HSE06 run on Fe9AlGa2 (P-3m1) finished: E_form = -0.13 eV/atom
rVV10 run on La3Pd5Si (C2/m), Pt-for-Pd substitution (PtPd) (12-fold site), site fraction 1/20 (remark: doubtful: it includes the strain energy of another functional's geometry) finished: ΔE_sub = -0.48 eV
HSE06 run on Zn2Al3 (P-3m1), (0001) surface, 11.5 Å film finished: calculated band gap = 0.00 eV
r2SCAN+rVV10 run on RuNiSi (Pnma) finished: calculated band gap = 0.00 eV
PBEsol run on Y2NBi (P4/nmm) finished: volume per atom = 22.7 Å^3/atom
PBEsol+D3(BJ) run on orthorhombic CuGeO3 (Pmma) (remark: doubtful: it includes the strain energy of another functional's geometry) finished: E_form = -1.16 eV/atom
r2SCAN run on Au4In3Sb (I4/mmm) (remark: doubtful) finished: D(E) averaged from about 0.4 eV below to about 0.4 eV above EF = 0.316 states/eV per atom
SOGGA run on CsRbHgSn (Amm2), neutral Cs vacancy, 32-atom cell, from the pure elements (remark: doubtful: it includes the strain energy of another functional's geometry) finished: defect formation enthalpy ΔHf = 1.13 eV
PBEsol run on Li2BaMg2Si2 (R-3m), Cd-for-Li substitution (CdLi), site fraction 1/14 finished: ΔE_sub = 0.30 eV
r2SCAN run on BaCo6As4(101) slab (I4/mmm), 7.4 Å thick layer (remark: doubtful) finished: net magnetic moment μ = 0.36 Bohr magnetons per atom
PBEsol run on Ti6N (P-31m) finished: D(E) averaged from about 0.4 eV below to about 0.4 eV above EF = 0.963 states/eV per atom
PBEsol+DMFT run on MnFeAu8Zn6 (I4/mmm) finished: largest screened d-shell local moment in the paramagnetic phase = 3.870 μ_B, maximum short-time (τ = 0) d-shell moment = 3.958 μ_B